First-principles data

Formula	Case	Method	Remark	Electron affinity χ [eV]
Hf2TiS6	free-standing 2D crystal, fixed Hf2ZrS6 cell	DFT-PBEsol	-	5.61
TiSnF8	sheet, -2% biaxial strain in its plane	optB86b-vdW	-	6.92
BN	sheet	DFT-PBE	-	1.14
diantimony trisulfide	free-standing 2D crystal	DFT-r2SCAN	-	4.19
AlGa2Sb3S9	free-standing 2D crystal	DFT-r2SCAN	doubtful	5.01
Al4Se3S	free-standing 2D crystal	DFT-r2SCAN	-	3.82
sodium tetrachlorobismuthate	free-standing 2D crystal	DFT-r2SCAN	-	4.55
WMoSe4	free-standing 2D crystal	DFT-PBEsol	-	3.81
Bi3SbS3Te3	free-standing 2D crystal, -2% in-plane biaxial strain	HSE06@PBE	doubtful	4.41
SnGeSe2	free-standing 2D crystal, +3.6% in-plane biaxial strain	HSEsol	-	3.84
Ti4N4Cl3Br	free-standing 2D crystal	DFT-PBE	doubtful	5.89
Al3P2N	sheet	DFT-PBEsol	-	2.94
HfSn3S8	free-standing 2D crystal, +1% in-plane biaxial strain	HSE06@PBE	-	5.59
Bi3SbTe6	free-standing 2D crystal, uniaxial strain of +0.5% parallel to the shortest primitive vector	DFT-PBEsol	-	4.46
BiSbIBr5	free-standing 2D crystal, +0.75% in-plane biaxial strain	HSE06@PBE	doubtful	4.15
AgCuI2	free-standing 2D crystal	PBE+D3(BJ)	-	3.40
molybdenum(IV) telluride	free-standing 2D crystal	HSE06@PBE	-	3.41
Sn2NBr	free-standing 2D crystal	DFT-r2SCAN	-	4.76
lithium bromide	free-standing 2D crystal	PBE+D4	-	1.91
MoWS4	free-standing 2D crystal, in-plane uniaxial ε = +1.5%, ⊥ shortest lattice translation	HSEsol	-	4.13
H2CdO2	free-standing 2D crystal, +2% in-plane biaxial strain	PBEsol+SOC	-	2.19
ScBCO	free-standing 2D crystal	HSE03	doubtful	3.83
GeSb2S4	free-standing 2D crystal, in-plane uniaxial ε = -2.4%, ⊥ shortest lattice translation	r²SCAN+rVV10	doubtful	4.76
SnGeBi4Te8	free-standing 2D crystal	HSE06@PBE	doubtful	4.79